{"compound": "La3IrCd3", "space_group": "Fd-3m", "system": "(111)-oriented surface", "method": "r²SCAN", "surface energy σ [J m⁻²]": 0.77}
{"compound": "Hf2InN", "space_group": "P63/mmc", "system": "(0001)-oriented surface", "method": "r²SCAN", "surface energy σ [J m⁻²]": 1.86}
{"compound": "Ba8Sr7Bi8ZnIn8O48", "space_group": "P1", "system": "(2-10)-oriented surface", "method": "r²SCAN", "remark": "may be polar", "surface energy σ [J m⁻²]": 1.14}
{"compound": "Ni21Sb2P6", "space_group": "Fm-3m", "system": "(110)-oriented surface, without spin polarization", "method": "r²SCAN", "surface energy σ [J m⁻²]": 1.61}
{"compound": "Pd7Te3", "space_group": "C2/m", "system": "(001) surface", "method": "r²SCAN", "surface energy σ [J m⁻²]": 0.62}
{"compound": "orthorhombic tungsten monoboride", "system": "(111)-oriented surface", "method": "r²SCAN", "surface energy σ [J m⁻²]": 2.30}
{"compound": "ZrPtGe2", "space_group": "P4/nmm", "system": "(113)-oriented surface", "method": "r²SCAN", "surface energy σ [J m⁻²]": 1.39}
{"compound": "TmFe6Sn6", "space_group": "P6/mmm", "system": "(11-20)-oriented surface", "method": "r²SCAN", "surface energy σ [J m⁻²]": 1.08}